Simulation summary

dissociation of adsorbed Al(CH<sub>3</sub>CH(CH<sub>2</sub>)CH<sub>3</sub>)(Me-amd) into Al(CH<sub>3</sub>CH(CH<sub>2</sub>)CH<sub>3</sub>)* and Me-amd* on Al/Ni-terminated NiAl(110), Me-amd: N,N'-dimethylacetamidinate by harmonic transition-state theory on r²SCAN+rVV10//rev-vdW-DF2 (remark: the same calculation in rev-vdW-DF2 missed its lab check on barriers; the saddle has no imaginary mode on a rigid slab) -> log10 of the forward rate coefficient in s⁻¹ at 200 °C 5.8, log10 of the forward rate coefficient in s⁻¹ at 300 °C 6.8, log10 of the forward rate coefficient in s⁻¹ at 400 °C 7.5, log10(k<sub>rev</sub>/s⁻¹) at 300 °C, per site at unit coverages 10.7
2H-MoSe<sub>2</sub>:Re (P63/mmc, [Re] = 3.2×10²⁰ cm⁻³, 2% of Mo sites), periodically doped bulk layered solid, neutral dopants, cell held at the pristine r2SCAN+rVV10 size and shape, no spin-orbit interaction by LAK on r²SCAN+rVV10 geometries (remark: the same calculation in HSE06 missed its lab check; the sampled k-points may miss some valleys) -> optical mass of the pristine host at the same free-electron density with compensating jellium 0.639 m_0, unscreened plasma frequency of the undoped host with the same number of electrons in a jellium background 0.835 eV
vacancy of W beside O on Se's site in free-standing monolayer 2H-WSe2 by r²SCAN+rVV10 (remark: a lower bound, as the guest's own compounds aren't counted; not checked against measurements) -> E<sub>f</sub> (q = 0, W-rich, μ_O from O<sub>2</sub> gas) 2.50 eV, E<sub>f</sub> (q = 0, Se-rich, μ_O from O<sub>2</sub> gas) 1.69 eV
monoclinic HfO<sub>2</sub>, C on the O site, charge -1, spin 1/2, on the O site with 4 Hf at a mean 2.20 Å, about C1 symmetry, nucleus: Hf with 6 O at 2.08 to 2.24 Å and 1 C at 2.20 Å, 2.2 Å from the atom with the most spin by DD-PBE0 on HSE06 geometries (remark: this charge is never the stable one; the isotropic part lacks core polarization) -> ¹⁷⁷Hf Fermi contact hyperfine interaction -18.9 MHz, ¹⁷⁷Hf dipolar HFC A<sub>dip</sub> (A∥ = A<sub>iso</sub> + 2A_dip) -0.75 MHz
Ca2AgSi3 [Fmmm], r2SCAN structure, axes a < b < c by LAK + Boltzmann transport with a constant mean free path (remark: not checked against measurements) -> transverse ordinary magnetoresistance Δρ/ρ<sub>0</sub> (three-axis mean, B × mean free path = 100 T·nm) 0.71 %, transverse ordinary magnetoresistance Δρ/ρ<sub>0</sub> (three-axis mean, B × mean free path = 1000 T·nm) 36 %, orbital magnetoresistance with field parallel to current (average of three axes, B times mean free path = 100 T nm) 0.16 %, orbital magnetoresistance with field parallel to current (average of three axes, B times mean free path = 1000 T nm) 2.6 %
reaction Ir(CH3C(O)CC(CH3)O)(acac)2* → Ir(acac)2* + CH3C(O)CC(CH3)O* on Ir(211), acac: acetylacetonate by harmonic transition-state theory on rev-vdW-DF2 (remark: this method missed its lab check on barriers; the barrier may be too low, as DFT didn't follow the whole path) -> log10 of the forward rate coefficient in s⁻¹ at 200 °C 10.1, log10 of the forward rate coefficient in s⁻¹ at 300 °C 10.6, log10 of the forward rate coefficient in s⁻¹ at 400 °C 10.9, log10(k<sub>rev</sub>/s⁻¹) at 300 °C, per site at unit coverages -9.3
slab model of the orthorhombic Pca21 ZrO<sub>2</sub> (100) surface (free-standing, 5 cation layers), polar axis [001], no adsorbates by one-shot HSE06 on r²SCAN+rVV10 orbitals and geometries (remark: not checked against measurements; it may have no barrier to the lower form; only metastable) -> E<sub>surf</sub> (mean of both faces) 1.36 J/m², E<sub>rel</sub> (reference: bulk monoclinic P21/c) 499.4 meV per cation
low-density non-crystalline InGaZnO<sub>4</sub> (mass density 5.24 g/cm³), O atom (bonded to 1 In, 1 Ga and 1 Zn at 1.82 to 2.17 Å), sample 1, generated by quenching, no defect introduced by HSE06 on r²SCAN geometries (remark: such values missed their lab check; a learned potential made the glass) -> ¹⁷O C_Q 5.03 MHz
Ni/Si-terminated NiSi(111) with adsorbed CH<sub>2</sub>C(NH)NH<sub>2</sub> by RPBE//rev-vdW-DF2 (remark: the same calculation in rev-vdW-DF2 missed its lab check) -> formation energy w.r.t. CH<sub>4</sub>(g) + NH<sub>3</sub>(g) + H<sub>2</sub>(g) 2.47 eV
gas-phase reaction AlH2I → AlHI + H by a collision-limit estimate on r²SCAN-D4//PBE0-D3(BJ) (remark: not checked against measurements) -> log10 of an upper bound on the high-pressure rate constant in s⁻¹ at 200 °C -19.2, log10 of an upper bound on the high-pressure rate constant in s⁻¹ at 300 °C -12.9, log10 of an upper bound on the high-pressure rate constant in s⁻¹ at 400 °C -8.5
hydroxyl-terminated beta-Ga<sub>2</sub>O<sub>3</sub>(010) with 5.8 terminal and 5.8 bridged OH per nm², band of the Ga-O stretch of OH bonded to Ga (mixed with the antisymmetric Ga-O stretch of OH bonded to two Ga; the 2nd highest in wavenumber of 3 such; 2 modes per cell), slab model with a cell area of 1.4 nm² by r²SCAN+rVV10 (remark: noisy force constants) -> longitudinal interatomic force constant (Cartesian IFC) of the bond 12.7 eV/Å²
gas-phase reaction Hf(NEtMe)4 → HfH(NEtMe)3 + MeN=CHMe by transition-state theory on PBE0-D3(BJ) (remark: not checked against measurements; the saddle lies below the separated products) -> lg(k∞/s⁻¹) at T = 200 °C -6.1, lg(k∞/s⁻¹) at T = 300 °C -2.7, lg(k∞/s⁻¹) at T = 400 °C -0.3
O vacancy in the vicinity of the a-SiO<sub>2</sub>/a-Al<sub>2</sub>O<sub>3</sub> interface, layer: amorphous SiO<sub>2</sub>, distance from interface 2: 5.9 Å, bonded atoms: 2 Si, Fermi level: VBM of a-Al<sub>2</sub>O<sub>3</sub>, reference: O<sub>2</sub> molecules by HSE (remark: one site in one model; not checked against measurements) -> formation energy of the defect with charge q = 0 5.19 eV
amorphous SiO<sub>2</sub> film surface with an areal OH density of 4.1/nm², reaction Ru(tmm)(CO)3 → Ru(tmm)(CO)2* + CO (Ru(tmm)(CO)3 = tricarbonyl(trimethylenemethane)ruthenium) at a full inhibitor layer of tris(dimethylamino)(methyl)silane (bound by SiMe(NMe2)3 + H* → SiC5H15N2* + C2H7N; 1.4 per nm²), less one molecule per cell,, 1.45 nm² periodic slab model by r²SCAN+rVV10 (remark: an unconfirmed saddle; one patch of a glass that a learned potential made; the slab has a lower form) -> TS bond length of the reacting Ru–O pair 2.87 Å, TS bond length of the reacting Ru–C pair 2.97 Å
clean TiN(100) surface, reaction [C2H5O]* + MoCl5 → Cl* + [C2H5O]MoCl4 at a full inhibitor layer of ethanol (bound by EtOH → C2H5O* + ½ H2; 6.7 per nm²), less one molecule per cell,, surface cell area 1.78 nm², p = 10 Pa by transition-state theory on r²SCAN+rVV10 (remark: not checked against measurements; no saddle was found; the products lie above the transition state; with estimated vibrations) -> log10 of the fraction of impinging molecules that react at 400 °C 0.0
cubic GaSb, Fe on the Ga site, chemical potentials referenced to the elemental phases by r²SCAN+rVV10 with HSE06 band edges (remark: an unsure finite-size correction; not checked against measurements) -> defect formation energy E^f for a mid-gap Fermi level 1.59 eV, thermodynamically stable charge state at E<sub>F</sub> = E<sub>VBM</sub> + E<sub>g</sub>/2 -1 e
Cu(111) (clean surface), reaction [C4H10O3P]* + MoO2Cl2 → Cl* + [C4H10O3P]MoO2Cl* at a full inhibitor layer of butylphosphonic acid (bound by BuPO3H2 → PC4H10O3* + ½ H2; 5.4 per nm²), less one molecule per cell,, 1.48 nm² periodic slab model by rev-vdW-DF2//r²SCAN+rVV10 (remark: not checked against measurements; the reference layer relaxed to a lower form) -> reaction energy to the adsorbed products, relative to the separated reactants -0.62 eV
CHNH* dissociation to CH* + NH* on CoSi<sub>2</sub>(111)-Si by optB88-vdW//rev-vdW-DF2 (remark: not checked against measurements) -> reaction energy with each species adsorbed separately 0.91 eV
silicon at the coincidence-lattice interface of copper (111) with the nitrogen-terminated (111) face of TiN, 1 solute per 0.66 nm², 4:3 surface unit cell match, twist angle 30°, TiN strain -2.4% and -2.4% by GGA-PBEsol (remark: the same calculation in r2SCAN missed its lab check; an idealized interface, with no sites tried inside the TiN) -> ΔW<sub>sep</sub> per solute atom (Rice-Wang), solute on the TiN fracture surface, negative for embrittlement -1.57 eV
hydroxylated α-Al<sub>2</sub>O<sub>3</sub>(0001) with a bridging OH density of 15.3 nm⁻², band of the umbrella of CH3 bonded to N (2 modes per cell) at the reacting site after the step O-H* + SiMe2(NMe2)2 → O-SiMe2(NMe2)* + HNMe2, slab model with a cell area of 1.4 nm² by rev-vdW-DF2 (remark: such values missed their lab check in r2SCAN+rVV10; the product may have lower forms) -> intensity-weighted band centre (harmonic) 1395 cm⁻¹
Ru(CH<sub>2</sub>CHCH<sub>2</sub>)<sub>2</sub>* dissociation to Ru(CH<sub>2</sub>CHCH<sub>2</sub>)(CH<sub>2</sub>CHCH)* + H* at the (0001) surface of ruthenium by r²SCAN+rVV10//rev-vdW-DF2 (remark: the same calculation in rev-vdW-DF2 missed its lab check; the barrier may be far too high, as the path may not begin at the reactant's lowest pose) -> activation energy from the adsorbed reactant 0.52 eV
wurtzite GaN containing 8.33 at.% boron relative to total cations, (0001) thin film under +3% biaxial strain, one quasirandom Ga<sub>44</sub>B<sub>4</sub>N<sub>48</sub> supercell, monodomain state by r²SCAN+rVV10 (remark: not checked against measurements) -> piezoelectric stress constant e33 1.09 C m⁻², piezoelectric stress constant e31 -0.09 C m⁻², piezoelectric stress constant e15 -0.03 C m⁻², effective piezoelectric stress coefficient e<sub>31</sub>,f of a clamped film -0.37 C m⁻²
NiSi2 [Fm-3m], interstitial Si by r²SCAN (remark: this method missed its lab check on diffusion in compounds; its lowest form is Si on Ni's site plus Ni interstitial) -> migration barrier 0.96 eV, migration barrier relative to the lowest metastable state along the path 0.51 eV
amorphous In-Ga-Zn oxide (In:Ga:Zn = 2:1:2), In atom (bonded to 5 O; 3.65 Å from the defect) at an O vacancy holding one H (charge -1; as H on metal; the missing O was bonded to 1 In, 1 Ga and 2 Zn; nearest metals Ga at 1.5 Å, In at 1.9 Å, Zn at 2.2 Å, In at 3.0 Å and In at 3.6 Å) by HSE06 on r²SCAN geometries (remark: such values missed their lab check, which had only other elements; a learned potential made the glass; metals trap two of the electrons, and in HSE06 such forms are almost never as stable as charge +1) -> ¹¹⁵In C_Q 272 MHz
a-In–Ga–Zn–O with cation ratio In:Ga:Zn = 1:2:1, O atom (neighbours Ga at 1.86 Å (which has 4 O), Ga at 1.88 Å (4 O), Zn at 2.11 Å (4 O); 2.43 Å from the defect) at interstitial H (charge 0; as H on metal; nearest metals Zn at 1.8 Å, Ga at 2.5 Å, Ga at 2.9 Å, Ga at 3.0 Å and Ga at 3.1 Å) by HSE06 on r²SCAN geometries (remark: a learned potential made the glass; this form is never the stable one in HSE06) -> integrated s spin density within the atom's PAW sphere 0.005 electrons, p spin population ρ<sub>p</sub> inside the atom's PAW sphere 0.060 electrons
cubic Y<sub>2</sub>O<sub>3</sub> [Ia-3], N–vacancy defect pair (N<sub>O</sub>–V<sub>O</sub>), q = -1 by r²SCAN (remark: leaves out electrons in basins with no nucleus) -> Bader charge of one O atom 3.3 Å from the defect center -1.49 e, Bader charge of one Y atom 3.4 Å from the defect center 1.90 e, Bader charge of one Y atom 3.5 Å from the defect center 2.15 e, Bader charge of one O atom 3.8 Å from the defect center -1.46 e, average Bader charge of 2 O atoms 3.9 Å from the defect center -1.48 e, average Bader charge of 2 O atoms 4.4 Å from the defect center -1.48 e
cation-anion co-doped ZrO<sub>2</sub> (Al on 3.12% of metal sites, F on 1.56% of anion sites) in the antipolar orthorhombic Pbca phase, 0 GPa, Zr<sub>31</sub>AlO<sub>63</sub>F quasirandom supercell, single configuration by r²SCAN+rVV10 -> Bader charge of Al (average) 2.59 e, Bader charge of Zr (average) 2.69 e, Bader charge of O (average) -1.35 e, Bader charge of F (average) -0.83 e
gas-phase ion-pair formation e⁻ + SeCl(SMe) → SeCl⁻ + SMe⁺ + e⁻ by r²SCAN-D4//ωB97X-D3(BJ) (remark: not checked against measurements) -> 0 K thermochemical limit for the reaction 9.20 eV
yttrium- and fluorine-doped tetragonal HfO<sub>2</sub> (space group P42/nmc) with Y on 12.5% of the cation sites and F on 6.25% of the anion sites, 0 GPa, Hf<sub>28</sub>Y<sub>4</sub>O<sub>60</sub>F<sub>4</sub> quasirandom supercell, single configuration by HSE06 on r²SCAN+rVV10 geometries (remark: not checked against measurements; the tetragonal cell is distorted, and is tetragonal only on average) -> shift of the highest occupied level from its position in the polar Pca2_1 phase, using anion alignment -0.06 eV, conduction band minimum relative to that of the polar Pca21 phase (aligned at the anions) 0.06 eV
N2H4 adsorbed on Rh(211) by rev-vdW-DF2 -> shortest interfacial N–Rh bond, adsorbate N to surface Rh 2.15 Å, d<sub>max</sub>(N-H) within the adsorbate 1.04 Å, N–N bond length in the adsorbate 1.46 Å
polar dissociation of an isolated TaCl<sub>5</sub>(C<sub>2</sub>H<sub>4</sub>) molecule to TaCl<sub>5</sub>⁻ and C<sub>2</sub>H<sub>4</sub>⁺ by electron impact by r²SCAN-D4//ωB97X-D3(BJ) (remark: not checked against measurements) -> 0 K thermochemical limit for the reaction 8.09 eV
a-In–Ga–Zn–O with cation ratio In:Ga:Zn = 5:1:6, O atom (neighbours Ga at 1.87 Å (which has 3 O), Zn at 2.00 Å (4 O), In at 2.22 Å (6 O); 2.89 Å from the defect) at an O vacancy (charge +1; the missing O was bonded to 1 In, 1 Ga and 1 Zn; nearest metals Ga at 1.8 Å, Zn at 2.1 Å, In at 2.4 Å, Zn at 3.3 Å and Zn at 3.8 Å) by r²SCAN (remark: a learned potential made the glass; it may ionize in a larger cell; this form is never the stable one in HSE06) -> integrated s spin density within the atom's PAW sphere 0.007 electrons, p spin population ρ<sub>p</sub> inside the atom's PAW sphere 0.051 electrons